{"formula": "TiN (100), bare", "case": "W(CO)6 adsorbed, 1.16 nm² surface unit cell", "xc": "r²SCAN+rVV10", "remark": "not checked against measurements", "adsorption energy for molecular (undissociated) adsorption, negative if favorable [eV]": -1.71}